First-principles data

hexagonal boron nitride, (v_B + H_i) complex, at the measured lattice, charge 0, spin 1, about C2v symmetry, nucleus: B with 3 N at 1.44 to 1.45 Å, 3.7 Å from the atom with the most spin, mean of 2 alike
functional: r2SCAN on HSE06 geometries
CQ(¹¹B): 3.72 MHz
atomic spin population (Voronoi partitioning): 0.009 electrons